{"formula": "triclinic LiZnPTe3Se", "sg": "P1, no. 1", "xc": "PBEsol", "mass per unit volume [g cm⁻³]": 4.738, "nearest-neighbor distance averaged over all atoms [Å]": 2.417, "lattice parameter a [Å]": 6.160, "cell parameter along the b axis [Å]": 6.520, "length of lattice vector c [Å]": 6.544, "mean nearest-neighbour (NN) distance of selenium for a coordination number of 3 [Å]": 2.395}
{"formula": "hexagonal MoP (11-20)", "sg": "P-6m2, no. 187", "case": "t_film = 6.4 Å", "xc": "PBEsol", "work function Φ [eV]": 4.61}
{"formula": "monoclinic ordered MnSi0.5Ge0.5 (100)", "sg": "P21, no. 4", "case": "t_film = 4.6 Å", "xc": "CHGNet 0.3.0 (machine-learned potential)", "surface energy σ [J m⁻²]": 0.89}
{"formula": "Rh2O3(II)-type In2O3 (010)", "case": "t_film = 11.0 Å", "xc": "MACE-MPA-0 (machine-learned potential)", "surface energy σ [J m⁻²]": 1.29}
{"formula": "monoclinic ordered Si1.5Ge1.5N4", "sg": "Cc, no. 9", "xc": "PBEsol", "Voigt–Reuss–Hill shear modulus [GPa]": 108.4, "VRH Young's modulus [GPa]": 275.3}
{"formula": "hexagonal Nb2CN", "sg": "P-6m2, no. 187", "case": "B_C center, sublattice concentration 1/12", "xc": "r2SCAN+D3(BJ)-ATM", "DOS near E_F (about ±0.4 eV) [states/eV per atom]": 0.498}
{"formula": "rhombohedral ordered Hg0.5Cd0.5 (11-20)", "sg": "R-3m, no. 166", "case": "t_film = 3.5 Å", "xc": "PBEsol", "DOS near E_F (about ±0.2 eV) [states/eV per atom]": 0.454}
{"formula": "orthorhombic Ni3PtPd2Au2", "sg": "Fmm2, no. 42", "xc": "MACE-MPA-0 (machine-learned potential)", "average volume per atom [Å^3/atom]": 14.6}
{"formula": "tetragonal CoNiSi4 (101)", "sg": "P4/mmm, no. 123", "case": "t_film = 9.2 Å", "xc": "revPBE", "work function Φ [eV]": 4.95}
{"formula": "NiCuAl2", "sg": "P4/mmm", "xc": "PW91", "DOS near E_F (about ±0.2 eV) [states/eV per atom]": 0.224, "⟨v_F⟩ [10⁵ m/s]": 8.821}
{"formula": "Li3InGa", "case": "(11-20) film, about 9 Å thick, with Al for the outermost In", "xc": "PBE", "work function Φ [eV]": 3.73}
{"formula": "tetragonal Rb5H4Cl (001)", "sg": "I4/mmm, no. 139", "case": "t_film = 9.3 Å", "xc": "PBE", "theoretical smallest direct gap [eV]": 2.627}
{"formula": "Sn2Ge5Si", "sg": "P3m1", "case": "In substituting for Sn (next to 1 Ge and 3 Si), 25% In", "xc": "rSCAN", "remark": "doubtful: the smearing may have much effect on the result", "net spin magnetization integrated over the cell [μ_B]": 0.017, "maximum local spin moment [μ_B]": 0.004}
{"formula": "TiNiAl2", "sg": "I4/mmm", "xc": "r2SCAN", "magnetic moment [μ_B/atom]": 0.49}
{"formula": "rhombohedral ordered Ba0.5Ca0.5F2 (11-20)", "sg": "R-3m, no. 166", "case": "t_film = 4.2 Å", "xc": "PBE", "ionisation energy [eV]": 6.84}
{"formula": "Ca3Zn6As3Bi2P", "sg": "P31m", "xc": "optB88-vdW", "remark": "doubtful: it includes the strain energy of another functional's geometry", "heat of formation [eV/atom]": -0.52}
{"formula": "cristobalite-like BPO4", "case": "Sn_P center, sublattice concentration 1/5", "xc": "r2SCAN", "remark": "doubtful: it includes the strain energy of another functional's geometry", "substitutional energy [eV]": 6.51}
{"formula": "LiCd", "sg": "Fd-3m", "xc": "LDA", "lattice parameter a [Å]": 6.474, "mass per unit volume [g cm⁻³]": 5.842, "nearest-neighbor distance averaged over all atoms [Å]": 2.803, "minimum distance between any two atoms [Å]": 2.803, "observed": "a = 6.7 Å (289 K, X-ray diffraction)"}
{"formula": "W2CrMoO12", "sg": "Cm", "case": "sheet, 1 layer", "xc": "rVV10", "remark": "doubtful", "ionisation energy [eV]": 8.10}
{"formula": "magnesite (MgCO3)", "sg": "R-3c", "xc": "PBE+D3(BJ)", "theoretical max. energy gap near E_F [eV]": 5.095, "theoretical E_LUMO − E_HOMO [eV]": 5.095}
{"formula": "In2CN", "sg": "R-3m", "case": "(11-20) surface, 5.0 Å film", "xc": "PBE", "work function Φ [eV]": 4.39}
{"formula": "tetragonal Ta2NbRu3 (110)", "sg": "P4/mmm, no. 123", "case": "t_film = 4.3 Å", "xc": "PBEsol", "surface energy σ [J m⁻²]": 2.57}
{"formula": "monoclinic ordered Ge0.5SiSn0.5C", "sg": "Cm, no. 8", "case": "B_Si center, sublattice concentration 1/10", "xc": "PBEsol", "substitutional energy [eV]": 0.63}
{"formula": "layered LiCoO2", "xc": "LDA", "theoretical VBM–CBM gap [eV]": 0.83}